Calculated properties

Q: What does LDA give for Mg2Hg2S2SeTe in Cm (remark: doubtful: it includes the strain energy of another functional's geometry)?
A: The energy of mixing ΔE_mix (reference states: Hg4S2SeTe and Mg4S2SeTe, both in space group Cm) is 15.07 meV per atom.